Crystal; Symmetry; Method; Remark; Result
GeTi2O6; #5; rigid-ion Morse (force field); doubtful; volume per atom 18.5 Å³ per atom
In2B4N3P3; #38; PBE+D3(BJ); -; "lattice parameter a 6.671 Å; unit-cell edge length b 3.182 Å; c-axis length 17.10 Å; crystal density 3.731 g/cm3; mean nearest-neighbour distance 1.698 Å; shortest In–X distance (X in the first shell) 1.982 Å"
ZrMoCN; #160; PW91; -; calculated E_g 0.00 eV
Au3Ag3Bi2; #25; PBE; doubtful: it includes the strain energy of another functional's geometry; formation energy 0.14 eV atom⁻¹